GaAl6P6As in R3m, neutral Ga-on-Al antisite (site 5 of 6), 42-atom cell by hybrid DFT (HSE06) => calculated largest Eg near the Fermi energy 2.038 eV, calculated HOMO-LUMO energy gap ΔEHL 2.038 eV
TiVO4 in I41md by DFT (r2SCAN) => average DOS within approximately ±0.4 eV of the Fermi level 0.283 states/eV per atom, spin polarization around the Fermi energy 99.85 %, max. atomic spin moment ms 1.054 Bohr magnetons, alloy formation enthalpy from the Pnnm parent compounds VO₂ and TiO₂ 21.64 meV per atom
LiRaFeF₆ in P312, No. 149, neutral Vac_{F}, 27-site supercell by DFT (r2SCAN) => average outward movement of the atoms coordinating the defect site 0.235 Å, maximum change in position of a host atom 0.723 Å
Zr₃C₂S in P6₃/mmc, No. 194, neutral Vac_{Zr} (3-fold site), 48-site supercell by hybrid DFT (HSE06) => average DOS within approximately ±0.4 eV of the Fermi level 0.171 states/eV per atom
Cr₃MnGa₂ in P4mm, No. 99, Ge_{Ga} (next to 6 Cr, 4 Ga and 4 Mn), 1 out of 8 by hybrid DFT (HSE06) (remark: doubtful: it includes the strain energy of another functional's geometry) => substitution energy 0.27 eV
CaMgGe₄O₁₀ in Pmc2₁, No. 26 by DFT (PBEsol) (remark: doubtful) => hole conductivity effective mass (directional harmonic mean) 2.168 m0
Ag₂HgGeSSe₃ in Cm, No. 8, (010) surface plane, slab thickness = 16.6 Å by DFT (r2SCAN) => conduction band minimum below the vacuum level 5.14 eV
AuGa, (101̄0)-oriented slab, roughly 10 angstroms thick by hybrid DFT (HSE06) => calculated bandgap energy 0.00 eV
AmCl₃ in P6₃/m, No. 176, neutral Oᵢ, 24-atom cell, μi = μi(pure element) by DFT (r2SCAN) (remark: doubtful: the cell isn't fully relaxed) => formation energy 2.66 eV
SrPdSb in I41md, Na substituting for Sr, 1 in 10 by vdW-DF-cx (remark: doubtful: it includes the strain energy of another functional's geometry) => substitution energy 2.15 eV
Ba₂LaAu in P4mm, No. 99, Ga_{Au}, 1 out of 8 by AM05 => average DOS within approximately ±0.4 eV of the Fermi level 1.187 states/eV per atom
tetragonal MnRh₂Sb, Re_{Mn}, 1 out of 8 by DFT (r2SCAN) => lattice parameter along the a axis 4.121 Å, c-axis lattice parameter 7.226 Å, mean dopant–neighbour distance over the 12 closest atoms 2.790 Å, change in average atomic volume 0.289 %